Crystal & Symmetry & System & Theory & Remark & N(E) within ~0.4 eV of EF [states/eV per atom] \\
\hline
InAl3N3P & Cm & neutral N monovacancy (V_N) (site 2 of 3), 24-site supercell & PBE+D3 & - & 0.143 \\
SnGeSe4 & P-3m1 & Ga substituting for Sn, 1 in 4 & PBE+rVV10L & doubtful & 0.360 \\
Sn5PbCd2Se2Te6 & Fmmm & - & optB88-vdW & - & 0.156 \\
rock-salt CdO & - & - & PBE+D3(BJ) & doubtful & 0.047 \\
NbMo3S8 & Pmm2 & - & rVV10 & - & 0.238 \\
pyrite-type PdSe2 & - & neutral Se antisite on the Pd site (Se_Pd), 24-site supercell & GGA-PBE & - & 0.552 \\
TaW3Si8 & Fmmm & Ga substituting for Si (next to 5 Si and 5 W), 1 in 16 & WC & - & 0.256 \\
rock-salt ZrC & - & substitutional O impurity at the C site (O_C), substitution level 1/16 & GGA-PBEsol & - & 0.188 \\